Calculated properties

Formula, Case, Functional, Remark, Mixing energy relative to isostructural YCI and YCBr sheets [meV atom⁻¹]
Y4C4IBr3, 2D sheet, DFT-r2SCAN, doubtful: it includes the strain energy of another functional's geometry, 0.655